Simulation summary

## RuNiGe2 (P21)
DFT (PBEsol) results
remark: doubtful
electronic DOS in a window of about ±0.2 eV centered on the Fermi energy: 0.209 states/eV per atom

## rhombohedral Sb (R-3m), Ge substituting for Sb, 6.25% Ge
vdW-DF-cx results
remark: doubtful
electronic DOS in a window of about ±0.4 eV centered on the Fermi energy: 0.236 states/eV per atom

## gallium(III) phosphide (R-3m), Li_i^{×}, 28-atom cell, Ga-rich
DFT (LDA) results
ΔE_f: 0.26 eV

## Ti4Ta2HfVSi8 (Cmmm)
DFT (PBEsol) results
heat of formation: -0.48 eV/atom

## MnFePtNi (R3m), (11-20) surface, 5.3 Å film
DFT (PBEsol) results
remark: not the ground state
WF: 4.48 eV

## RuCoAl2 (P4/mmm), (110) surface, 4.1 Å film
DFT (PBEsol) results
nearest-neighbor distance averaged over all atoms: 2.437 Å
slab thickness between the outermost nuclei: 2.265 Å
shortest interatomic contact: 2.414 Å

## GaPO4 (I-4), (100) surface, 9.9 Å film
DFT (PBE) results
VBM depth below vacuum: 8.43 eV

## FeNiB2 (Amm2), (010) surface, 8.4 Å film
DFT (LDA) results
WF: 5.15 eV

## SiGeO4 (P63mc)
hybrid DFT (HSE06) results
remark: doubtful: it includes the strain energy of another functional's geometry
alloy formation enthalpy from the P63/mmc parent compounds SiO2 and GeO2: 5.289 meV/atom

## SnPb3O4 (I4mm), sheet, 2 layers
r²SCAN+rVV10 results
remark: doubtful
VBM depth below vacuum: 5.04 eV

## ScTaNb2Re2 (Imm2)
DFT (r2SCAN) results
heat of formation: -0.18 eV/atom

## Cu3Rh (Pm-3m)
DFT (PBEsol) results
heat of formation: 0.06 eV/atom

## HfZrN2 (Pmmn), (001) surface, 11.0 Å film
DFT (r2SCAN) results
electronic DOS in a window of about ±0.2 eV centered on the Fermi energy: 0.332 states/eV per atom

## cubic diamond (carbon), (110) surface, 11.4 Å film, hydrogen-capped
PET-MAD-S 1.6 (machine-learned potential) results
excess energy per unit surface area vs. the bulk and free H2 molecules: -0.728 J/m2

## alpha-nickel monosulfide, (10-10) surface, 8.8 Å film
vdW-DF-C09 results
surface energy σ: 1.02 J/m2

## cadmium diarsenide (I4122)
PET-OMat-S+D3(BJ) (machine-learned potential) results
heat of formation: 0.01 eV/atom
experiment: formation enthalpy = -17.6 kJ/mol (298.15 K)

## Sb4SeTe5, Si_Sb (next to 2 Se and 4 Te) in a sheet, 1 in 8
DFT (PBE) results
remark: doubtful: the moment doesn't fit the electron count, so bands are partly filled on this k-mesh
total spin magnetic moment of the cell: 0.694 μB
largest single-site spin moment (m_max): 0.083 μB

## HfTiCo2Sb2 (R3m), neutral Co-on-Hf antisite, 24-atom cell
hybrid DFT (HSE06) results
theoretical maximum gap around the Fermi energy: 0.658 eV
theoretical gap between the highest occupied and lowest unoccupied levels: 0.658 eV
total spin magnetic moment of the cell: 5 μB
largest single-site spin moment (m_max): 2.230 μB

## K3P (P63/mmc), (10-11) surface, 8.9 Å film
DFT (PBE) results
surface energy σ: 0.23 J/m2

## V6GaSi (Pm-3), Ge_Ga, 1 in 4
SCAN results
remark: doubtful
electronic DOS in a window of about ±0.4 eV centered on the Fermi energy: 1.177 states/eV per atom

## Cd3HgSeTe3 (R3m)
DFT (LDA) results
atomic volume: 31.8 Å3/atom

## FeCoPd (I4mm), (100) surface, 7.0 Å film
DFT (PBE) results
surface energy σ: 1.90 J/m2

## ScAu2 (I4/mmm), (100) surface, 8.8 Å film
PW91 results
WF: 3.98 eV

## PtTe (R-3m), under +1% of biaxial strain in the (0001) plane
DFT (PBE) results
electronic DOS in a window of about ±0.4 eV centered on the Fermi energy: 0.480 states/eV per atom